formula; space group; case; method; remark; result
gaseous Co((CH3)3CNH)(CO)3; -; -; ωB97M-V//ωB97X-D3(BJ); a ground state's spin is unsure; singlet–triplet gap (ES − ET) 26.3 kJ mol⁻¹
amorphous mixed oxide of indium, gallium and zinc in the atomic proportions 2:3:1; -; O atom (bonded to 2 Ga and 1 Zn at 1.84 to 2.03 Å), undefected host, quenched structure no. 5; r2SCAN; "such values missed their lab check; a learned potential made the glass"; "¹⁷O C_Q 6.35 MHz; η (EFG) 0.26"
the aqueous oxidation of the Si-Si bond of Si(SiH3)(OH)2-SiH3 (a cluster model of silicon) by HOCl; -; 3 further explicit waters, etchant at 1 mol/L, an alternative to the lowest path found, multistep oxidation; LC-ωPBE-D3(BJ)/SMD//B3LYP-D4; "this method missed its lab check; only the oxidant's O transfer was searched, and its Cl transfer may be much faster"; Gibbs free energy barrier at 25 °C (largest rise from the reactants or any preceding minimum) 102.6 kJ mol⁻¹
amorphous mixed oxide of indium, gallium and zinc in the atomic proportions 3:2:1; -; In atom (bonded to 6 O at 2.07 to 2.54 Å), undefected host, quenched structure no. 4; r2SCAN; "such values missed their lab check, which had only other elements; a learned potential made the glass"; "¹¹⁵In quadrupole coupling C_Q (eQV_zz/h) -186 MHz; η (EFG) 0.25"
InN(0001̄) surface with hydrogen adatoms; -; "reaction In(CH3)3(g) + H* → In(CH3)2* + CH4(g) (exchange with a surface group; the molecule's C atom bonds to the surface group's H atom, and the rest of the molecule stays on the surface) at a surface N atom, 75% H coverage of the top-layer atoms, lateral cell area 1.30 nm²"; HSE06-D3(BJ)//r2SCAN+rVV10; not checked against measurements; "reactant adsorption energy (negative if bound) -2.01 eV; net reaction energy including product desorption, from separated reactants to separated products -1.22 eV; reaction energy ΔE, separated reactants → adsorbed products (before desorption) -1.04 eV"
quartz-type germanium dioxide; -; vacancy–fluorine complex (VO–FO), charge 0, spin 1/2, about C1 symmetry, nucleus: O with 2 Ge at 1.73 to 1.79 Å, 1.79 Å from the atom with the most spin; HSE06; this charge is never the stable one; integrated p spin density inside the atomic PAW sphere 0.040 electrons
bare Ir(111); -; ordered monolayer of the thiol C6H5F9S (R-SH → RS* + ½ H2, R = 1H,1H,2H,2H-perfluorohexyl), 2.62 molecules per nm², 1 per cell; rev-vdW-DF2; not checked against measurements; Φ_bare 5.79 eV
Bi-doped Σ13 (431)[1̄11] symmetric tilt grain boundary in bcc Mo; -; solute on the Mo site 3.5 Å away from the interface plane, boundary area of 1.01 nm² per solute atom; r2SCAN; this method missed its lab check; segregation energy relative to a substitutional site in bulk Mo (negative = favorable segregation) -0.13 eV
monoclinic HfO2; P21/c; Nb on Hf's site next to a vacancy of O, charge -3, spin 1, on the O site with 3 Hf at a mean 2.08 Å, about C1 symmetry, nucleus: Hf with 6 O at 2.06 to 2.36 Å, 2.87 Å from the atom with the most spin; PBEsol on HSE06 geometries; the ground state is unsure; Voronoi atomic spin population ρ 0.156 electrons
scission of the Ge–O linkage in Ge(GeH₃)₂(OH)–OGeH₃ (cluster representing the native oxide on Ge) by the HF₂⁻ anion in water; -; with 3 extra explicit water molecules and 1 M etchant, via an associative route; r2SCAN-D4/SMD//B3LYP-D4; this method missed its lab check; "Gibbs free energy barrier at 25 °C (largest rise from the reactants or any preceding minimum) 41.1 kJ mol⁻¹; base-10 logarithm of the per-bond Eyring rate in s⁻¹ at 25 °C and an etchant concentration of 1 mol L⁻¹ 5.6"
dissociation of adsorbed Pt(CH₂CHCH₂)₂ into adsorbed Pt(CH₂CHCH₂)(CH₂CHCH) and adsorbed H on the Si-terminated (011) surface of PtSi (b < a < c setting) precovered with 5.7 I per nm²; -; in-plane cell area 1.58 nm²; RPBE//rev-vdW-DF2; "the surface itself rearranges; the layer rearranges into a higher form than its reference, and a lower one may exist; an adsorbed state may be short-lived; only an estimate, as no saddle converged; the reactant is unbound in this method, so this means little"; intrinsic activation energy of the surface step, from the adsorbed reactant 1.06 eV
amorphous In2O3; -; O atom (bonded to 4 In at 2.12 to 2.36 Å), defect-free, quenched sample 7; HSE06 on r2SCAN geometries; "such values missed their lab check; a learned potential made the glass"; ¹⁷O C_Q -3.24 MHz
Ge dangling bond, two Ge and one Si backbonds, near the SiO₂/Si₀.₂₅Ge₀.₇₅(001) interface with relaxed Si₀.₂₅Ge₀.₇₅; -; 0.5 Å into the Si0.25Ge0.75 from interface 2, total charge 0, reaction: Ge• + HF → Ge-F + H; LC-ωPBE; "one path at one site in one model; not checked against measurements"; "EIS − E(DB⁰) − E(HF, gas) -0.13 eV; EFS − E(DB⁰) − E(HF, gas) 1.18 eV; ΔE of reaction, isolated reactants to isolated products 1.13 eV"
a-SiO₂ terminated by OH at an areal density of 4.1 nm⁻²; -; "band of the Si-O stretch of OH bonded to Si (the higher in wavenumber of 2 such; one mode per cell) at the reacting site before the step O-H* + O-HfBr3* → (O)2HfBr2* + HBr (earlier: HfBr4 binds at O-H and loses Br as HBr), in-plane cell area of 1.5 nm²"; r2SCAN+rVV10; "such values missed their lab check in r2SCAN+rVV10; one small patch, and a learned potential made the glass"; "harmonic vibrational frequency 1053 cm-1; harmonic vibrational frequency upon H-to-D isotopic substitution 1020 cm-1"
CO₂(ads) on RuAl(110) with Al/Ru termination; -; -; detailed balance with unit sticking on r2SCAN+rVV10//rev-vdW-DF2; "the same calculation in rev-vdW-DF2 missed its lab check on binding energies; the slab's lower magnetic state isn't used"; "log10(kd/s⁻¹) for desorption at 200 °C 7.4; log10(kd/s⁻¹) for desorption at 300 °C 8.9; log10(kd/s⁻¹) for desorption at 400 °C 9.8"
amorphous mixed oxide of indium, gallium and zinc in the atomic proportions 10:1:1; -; "In atom (bonded to 5 O; 3.77 Å from the defect) at an O vacancy holding one H (charge -1; as H on metal; the missing O was bonded to 3 In; nearest metals In at 1.8 Å, In at 2.2 Å, In at 2.2 Å, In at 2.9 Å and In at 3.6 Å)"; LAK on r2SCAN geometries; "such values missed their lab check, which had only other elements; a learned potential made the glass; it may ionize in a larger cell; metals trap two of the electrons, and in HSE06 such forms are almost never as stable as charge +1"; ¹¹⁵In quadrupole coupling C_Q (eQV_zz/h) -134 MHz
gaseous Zr(OiPr)4; -; name: tetraisopropoxozirconium; G0W0@ωB97X-D3(BJ)//ωB97X-D3(BJ); not checked against measurements; "binding energy of occupied level 7, counted from the highest, with levels of like energy grouped 13.4 eV; binding energy of occupied level 8, counted from the highest, with levels of like energy grouped 13.6 eV; binding energy of occupied level 9, counted from the highest, with levels of like energy grouped 13.8 eV; binding energy of occupied level 10, counted from the highest, with levels of like energy grouped 14.6 eV; binding energy of occupied level 11, counted from the highest, with levels of like energy grouped 15.2 eV; binding energy of occupied level 12, counted from the highest, with levels of like energy grouped 16.0 eV"
orthorhombic Sb2Se3; Pnma; C on Se's site, on the 4c site with 3 Sb neighbours at a mean 2.87 Å; r2SCAN+rVV10; -; "shortest C–Se separation, defect charge +4 1.83 angstrom; C dopant offset from the lattice site at q = +4 3.24 angstrom; shortest C–Se separation, defect charge +2 1.82 angstrom; C dopant offset from the lattice site at q = +2 0.45 angstrom; shortest C–Sb separation, defect charge -2 2.11 angstrom; C dopant offset from the lattice site at q = -2 0.71 angstrom"
Rh(MeCp)(chd) adsorbed on Rh(211) precovered with 11.2 H per nm²; -; 1.78 nm² cell, chd: 1,3-cyclohexadiene; rev-vdW-DF2; an adsorbate's ring lies on the surface, and has nearly left its metal; "nearest-neighbour distance from adsorbate Rh to surface Rh 2.72 angstrom; shortest interfacial C–Rh bond, adsorbate C to surface Rh 2.04 angstrom; longest C-C bond length in the adsorbate 1.54 angstrom; r_max(Rh–C), adsorbate-internal bonds 2.35 angstrom"
Al self-diffusion along the coincidence interface of Al(111) with N-terminated TiN(111); -; 13:12 heterointerface supercell, azimuthal angle 16.1°, misfit strain of -1.7% and -1.7% accommodated in TiN; r2SCAN; "this method missed its lab check; an idealized interface; the clean interface may be only metastable"; "aluminum vacancy migration barrier in the [1̄01] direction 0.62 eV; aluminum vacancy migration barrier in the [12̄1] direction 0.62 eV; self-interstitial migration barrier along [1̄01] (Al) 0.13 eV; self-interstitial migration barrier along [12̄1] (Al) 0.13 eV"
amorphous mixed oxide of indium, gallium and zinc in the atomic proportions 1:3:6; -; "Ga atom (bonded to 4 O; 3.45 Å from the defect) at interstitial H (charge +1; as a hydroxyl; nearest metals Zn at 2.3 Å, Zn at 2.4 Å, Zn at 2.8 Å, Zn at 2.9 Å and In at 2.9 Å)"; r2SCAN; "not checked against measurements; a learned potential made the glass; without the cell's charged background, about 0.2 eV higher per unit of positive charge; with the core hole its sign may differ"; "initial-state gallium 1s core-electron binding energy minus its mean value in the film without defects 0.24 eV; change in the atom's initial-state Ga 1s binding energy on introducing the defect 0.05 eV"
oxygen monovacancy in the near-interface region of nitrogen-incorporated SiO₂ on the 4H-SiC polar faces; -; 0.4 Å into the amorphous SiO2 from interface 1, the Si face, (0001), of 4H-SiC against nitrided SiO2, total charge 0, reaction: Si-Si + HF → Si-F + H-Si; HSE06; "one path at one site in one model; may include a change elsewhere in the stack; not checked against measurements"; "initial-state energy on the reaction path, measured from the bare neutral site and isolated HF -0.13 eV; transition-state energy relative to the isolated neutral site and gas-phase HF 0.99 eV; energy of the reaction-path end point relative to the neutral site and HF at infinite separation -1.42 eV"
SrF2(111); -; reaction Sr* + 2 F* + iPrOH(g) → Sr vacancy + SrF(OiPr)(g) + HF(g) at a top Sr atom (originally bonded to 7 F), 1.29 nm² cell; rev-vdW-DF2//r2SCAN+rVV10; r2SCAN+rVV10 missed its lab check on which materials etch; overall reaction energy, normalized per atom removed 6.90 eV
single W adatom on the Cu(111) surface alloy with 25 at.% Ge in the outermost layer; -; -; transition-state theory on r2SCAN+rVV10; "not checked against measurements; the adatom is metastable, as it's lower once it enters or rearranges the surface; functionals disagree on its spin; the added element's arrangement is assumed; the prefactor is assumed, and may be tenfold off; only a scale, as the barrier is under 3 kT"; "adatom hop rate per path along the easy diffusion direction at 100 °C 4.9e+11 s⁻¹; adatom hop rate per path along the easy diffusion direction at 250 °C 1.5e+12 s⁻¹; adatom hop rate per path along the easy diffusion direction at 400 °C 3e+12 s⁻¹"